DFT results

PBEsol ΔSCF on r2SCAN geometries predicts that N_i in monoclinic hafnium dioxide in P21/c (charge +1, atom: N with 2 O at 1.47 to 1.52 Å and 2 Hf at 2.16 to 2.45 Å, part of the defect) (remark: such values missed their lab check) has a core-level N 1s binding-energy shift (relative to N on O's site at charge -1) of 5.29 eV.
r2SCAN ΔSCF on r2SCAN+rVV10 geometries gives a C atom (in C2H5Al; bonded to 3 H and C) of reacted AlEt3 (split into C2H5Al (on O) and 2 × C2H5 (on Al)) on bare (0001) surface of α-Al2O3 (coverage 0.73 per nm²) (remark: its lab check passed, but had no case like this; other products may be lower) a core-level C 1s binding energy (from the vacuum level of the adsorbate-free surface, calibrated to one measured line) of 288.88 eV.
DFT (PBEsol) predicts that O diffusing interstitially in fcc metallic rhodium (path: the lowest for long-range travel) has a migration barrier of 1.49 eV.
PBEsol on r2SCAN+rVV10 geometries gives a vacuum-separated Hf0.5Zr0.5O2 (001) slab containing 6 cation planes and constructed from the tetragonal structure (space group P42/nmc) (indexed on a 3.6 × 3.6 × 5.2 Å cell, Hf and Zr in alternate planes, with 2 × (O replaced by 2 F) on each face per 26 Å² cell) (remark: not checked against measurements; the film left that phase as it relaxed, and what it became depends on the search) an excess energy per surface area (mean of both faces, relative to the crystal and free HF and H2O at 0 K) of -1.189 J/m², an energy relative to the bulk monoclinic (P21/c) phase and free HF and H2O at 0 K of -210.3 meV per cation, an energy change from the bare film (per O replaced by 2 F, taking up HF and giving off H2O, negative if favorable) of -2.067 eV and a magnitude of the difference between its faces' vacuum levels of 0.01 eV.
HSE06 on r2SCAN geometries gives a Ga atom (bonded to 4 O at 1.81 to 1.85 Å) in amorphous oxide of In and Ga in the atomic ratio 1:1 (defect-free, quenched sample 4) (remark: such values missed their lab check; a learned potential made the glass) a quadrupole coupling C_Q of ⁷¹Ga of 13.2 MHz.
HSE06 on r2SCAN geometries predicts that an O atom (bonded to 2 Ga and 1 Zn; 3.78 Å from the defect) at interstitial H (charge +1; as a hydroxyl; nearest metals In at 2.6 Å, In at 2.7 Å, Ga at 3.0 Å, Ga at 3.1 Å and Zn at 3.1 Å) in low-density amorphous InGaZnO4 (5.24 g/cm³) (remark: such values missed their lab check; a learned potential made the glass) has a quadrupole coupling C_Q of ¹⁷O of 5.48 MHz.
transition-state theory on r2SCAN+rVV10 gives the etch step (*Si)GeH2F + HCl(g) → *SiH + GeH2ClF(g) (HCl breaking the last Ge-Si back bond) on slab of Si(111) whose top-layer atoms are each capped with one H (1.15 nm² cell) (remark: this method missed its lab check on barriers) a log10 of the rate of crossing the barrier in s⁻¹ (from the gas at 1 Torr, per free site, 25 °C) of -17.2, a log10 of the rate of crossing the barrier in s⁻¹ (from the gas at 1 Torr, per free site, 250 °C) of -8.9, a log10 of the rate of crossing the barrier in s⁻¹ (from the gas at 1 Torr, per free site, 600 °C) of -4.3, a log10 of the rate constant of crossing the barrier in s⁻¹ (from the adsorbed state, 25 °C) of -12.3, a log10 of the rate constant of crossing the barrier in s⁻¹ (from the adsorbed state, 250 °C) of -2.0 and a log10 of the rate constant of crossing the barrier in s⁻¹ (from the adsorbed state, 600 °C) of 3.4.
HSE06 at r2SCAN's lattice gives the N_O-Hf_Ga complex in β-gallia in C2/m (charge 0, at a 4-fold site of O and a 6-fold site of Ga, C1 symmetry, local vibrational mode: the only one, mainly a stretch of Ga-N) (remark: its lab check passed, but had no case like this; may lie within the host's longitudinal optical band) a harmonic wavenumber of 838 cm-1.
PBEsol ΔSCF on r2SCAN geometries predicts that As on Si's site next to a vacancy of Si in α-quartz SiO2 in P3221 (charge -3, atom: As with 4 O at 1.61 to 1.75 Å, part of the defect) (remark: such values missed their lab check; an unsure alignment; less sure, as charge may have moved towards the hole) has a core-level As 3d binding-energy shift (relative to As on Si's site at charge +1) of -4.25 eV.
r2SCAN on HSE06 geometries predicts that Si_i in β-silicon nitride (charge -3, spin 1/2, about C3h symmetry, nucleus: N with 3 Si at 1.74 to 1.76 Å, 3.77 Å from the atom with the most spin, mean of 6 alike) (remark: in a test radical the isotropic part was over 25% off the all-electron value) has an isotropic ¹⁴N hyperfine coupling a of 0.13 MHz and an axial ¹⁴N hyperfine coupling b (A∥ = a + 2b) of 0.30 MHz.
B2GP-PLYP-D3(BJ)//ωB97X-D3(BJ) gives the gas-phase dissociation GeCl3(OAc) → GeCl2(OAc) + Cl (remark: not checked against measurements) a bond dissociation energy at 0 K of 3.77 eV.
optB88-vdW//r2SCAN+rVV10 gives the reaction C3H9Si* + H2O → C3H10OSi + H* at a full inhibitor layer of (dimethylamino)trimethylsilane (bound by SiMe3(NMe2) + H* → SiC3H9* + C2H7N; 3.0 per nm²) on hydroxylated m-ZrO2(-111) slab carrying 4.5 bridging OH per nm² (1.33 nm² cell) (remark: r2SCAN+rVV10 missed its lab check on layers' densities and losses; a lower path may exist) an activation barrier (from the adsorbed state) of 1.16 eV and a transition-state energy (relative to the separated reactants) of 0.40 eV.